According to PBEsol + Landauer transport, interstitial O at the asymmetric 48.9° grain boundary (1 -4 0)/(-10 -2 7) (Σ51) in bcc Mo (site ranked 2 of 121 from the most stable by a learned potential, 0.81 solute atoms per nm²) (remark: the same calculation in r2SCAN missed its lab check on pure metals' clean boundaries) has an added area-specific resistance vs. the undoped boundary of 0.031 fΩ m², a resistance-area product of 1.01 fΩ m², a mean reflection coefficient for electrons arriving from the (1 -4 0) grain of 57.0 %, a mean reflection coefficient for electrons arriving from the (-10 -2 7) grain of 54.8 % and a Landauer conductance per unit area of 0.5523 ×10¹⁵ S/m².

According to LAK + Landauer transport, Cl at the (10-11)[1-210] symmetric tilt grain boundary in hcp Ru (substituting for Ru, 7.6 solute atoms per nm²) (remark: the same calculation in r2SCAN missed its lab check on pure metals' clean boundaries; the solute changed the boundary's structure; may not be converged) has an added area-specific resistance vs. the undoped boundary of 0.457 fΩ m², a resistance-area product of 0.745 fΩ m², a mean electron reflectivity of 54.8 % and a Landauer conductance per unit area of 0.7355 ×10¹⁵ S/m².

At the r2SCAN + Landauer transport level, interstitial O atom at the asymmetric Σ75 interface joining (3 -4 0) and (2 -11 10) faces of fcc Ir grains, 52.2° misorientation (ML-potential energy ranking 42 of 132 (1 = lowest energy), solute loading 0.9 atoms per nm²) (remark: this method missed its lab check on pure metals' clean boundaries) shows an added area-specific resistance vs. the undoped boundary of 0.049 fΩ m², a resistance-area product of 0.636 fΩ m², a mean reflection coefficient for electrons arriving from the (3 -4 0) grain of 56.6 %, a mean reflection coefficient for electrons arriving from the (2 -11 10) grain of 56.0 % and a Landauer conductance per unit area of 0.8849 ×10¹⁵ S/m².

According to r2SCAN + Landauer transport, the Ag_Ni substitutional defect at the (110) twin boundary of MnP-type NiSi (solute concentration per unit boundary area: 1.47 nm⁻²) (remark: this method missed its lab check on pure metals' clean boundaries; may not be converged) has an added area-specific resistance vs. the undoped boundary of 0.030 fΩ m², a resistance-area product of 1.20 fΩ m², a mean electron reflectivity of 42.1 % and a Landauer conductance per unit area of 0.3503 ×10¹⁵ S/m².

According to LAK + Landauer transport, the fluorite CoSi2 Σ11 (113)[1-10] symmetric tilt boundary with Ta replacing Si (solute concentration per unit boundary area: 1.07 nm⁻²) (remark: the same calculation in r2SCAN missed its lab check on pure metals' clean boundaries; may not be converged) has an added area-specific resistance vs. the undoped boundary of 0.51 fΩ m², a resistance-area product of 2.57 fΩ m², a mean electron reflectivity of 67.1 % and a Landauer conductance per unit area of 0.2610 ×10¹⁵ S/m².

According to r2SCAN + Landauer transport, C substituting for Si at the (131) twin boundary in C54 TiSi2 (2.74 at./nm² of solute, a < b < c) (remark: this method missed its lab check on pure metals' clean boundaries; may not be converged) has an added area-specific resistance vs. the undoped boundary of 0.050 fΩ m², a resistance-area product of 2.00 fΩ m², a mean electron reflectivity of 55.5 % and a Landauer conductance per unit area of 0.2778 ×10¹⁵ S/m².

According to PBEsol + Landauer transport, Mg solute at the Cu Σ5(310)[001] STGB (fcc) (substitutional at Cu site, 2.47 solute atoms/nm²) (remark: the same calculation in r2SCAN missed its lab check on pure metals' clean boundaries; may not be converged) has an added area-specific resistance vs. the undoped boundary of -0.001 fΩ m², a resistance-area product of 0.150 fΩ m², a mean electron reflectivity of 14.7 % and a Landauer conductance per unit area of 0.9786 ×10¹⁵ S/m².

At the LAK + Landauer transport level, Cu solute at the Rh Σ5(210)[001] STGB (fcc) (substitutional at Rh site, 6.19 solute atoms/nm²) (remark: the same calculation in r2SCAN missed its lab check on pure metals' clean boundaries; may not be converged) shows an added area-specific resistance vs. the undoped boundary of 0.246 fΩ m², a resistance-area product of 0.548 fΩ m², a mean electron reflectivity of 56.5 % and a Landauer conductance per unit area of 1.032 ×10¹⁵ S/m².

According to LAK + Landauer transport, C at the Σ9 symmetric tilt GB in bcc W with boundary plane (114) and tilt axis [1-10] (interstitial occupancy, solute areal density of 1.17×10¹⁴ cm⁻²) (remark: the same calculation in r2SCAN missed its lab check on pure metals' clean boundaries; may not be converged) has an added area-specific resistance vs. the undoped boundary of 0.020 fΩ m², a resistance-area product of 1.57 fΩ m², a mean electron reflectivity of 54.6 % and a Landauer conductance per unit area of 0.3482 ×10¹⁵ S/m².

According to LAK + Landauer transport, P substituting for Cu at the (101)[010] symmetric tilt grain boundary in θ-CuAl2 (1.08 solute atoms per nm²) (remark: the same calculation in r2SCAN missed its lab check on pure metals' clean boundaries; a lower structure of the clean boundary exists; the solute hardly binds there; the solute's site lies off the boundary plane; may not be converged) has an added area-specific resistance vs. the undoped boundary of 0.159 fΩ m², a resistance-area product of 0.836 fΩ m², a mean electron reflectivity of 44.4 % and a Landauer conductance per unit area of 0.5319 ×10¹⁵ S/m².

According to LAK + Landauer transport, the Σ3 (112) symmetric tilt grain boundary about the [1-10] axis in CsCl-type RuAl, with Al substituting for Ru (solute concentration per unit boundary area: 1.15 nm⁻²) (remark: the same calculation in r2SCAN missed its lab check on pure metals' clean boundaries; may not be converged) has an added area-specific resistance vs. the undoped boundary of 0.227 fΩ m², a resistance-area product of 0.924 fΩ m², a mean electron reflectivity of 55.7 % and a Landauer conductance per unit area of 0.6034 ×10¹⁵ S/m².

At the LAK + Landauer transport level, C at the asymmetric 35.4° grain boundary (1 -4 1)/(-11 -4 5) (Σ27) in L12 Al3Sc (putative ground state, 1.88 solutes/nm²) (remark: the same calculation in r2SCAN missed its lab check on pure metals' clean boundaries) shows an added area-specific resistance vs. the undoped boundary of 0.204 fΩ m², a resistance-area product of 1.99 fΩ m², a mean reflection coefficient for electrons arriving from the (1 -4 1) grain of 53.6 %, a mean reflection coefficient for electrons arriving from the (-11 -4 5) grain of 52.5 % and a Landauer conductance per unit area of 0.2672 ×10¹⁵ S/m².

According to LAK + Landauer transport, Ni substituting for Al at the Σ5 (210)[001] symmetric tilt grain boundary in CsCl-type NiAl (5.45 solute atoms per nm²) (remark: the same calculation in r2SCAN missed its lab check on pure metals' clean boundaries; may not be converged) has an added area-specific resistance vs. the undoped boundary of 0.284 fΩ m², a resistance-area product of 1.14 fΩ m², a mean electron reflectivity of 53.5 % and a Landauer conductance per unit area of 0.4716 ×10¹⁵ S/m².